Computed values

orthorhombic NaMnO2 by r²SCAN+U -> modulus of rigidity 71 GPa, Young's modulus of elasticity 173 GPa
KBa2Nb2MoO9 in No. 63 by DFT-r2SCAN -> modulus of rigidity 107 GPa, Young's modulus of elasticity 267 GPa